MnP-type palladium monosilicide, +4.5% isotropic strain within the (010) plane; PET-OMat-S (machine-learned potential); E(ε) − E(0) 17.06 meV atom⁻¹; mean biaxial stress (tension positive) 4.069 GPa
HfRu2IrO8 [Pmmm, No. 47], +1.5% isotropic strain within the (100) plane; MACE-MPA-0 (machine-learned potential); E(ε) − E(0) 4.571 meV atom⁻¹; mean biaxial stress (tension positive) 4.148 GPa